F in the asymmetric 52.2° Σ75 (3 -4 0)/(2 -11 10) boundary of a bcc Mo bicrystal, lowest arrangement found, 5.37 solute atoms per nm²
functional: DFT-PBEsol
remark: not checked against measurements; the solute changed the boundary's structure; a lower structure may exist
average segregation energy per solute atom, referenced to the solute's most stable site in bulk Mo (negative = bound): -3.48 eV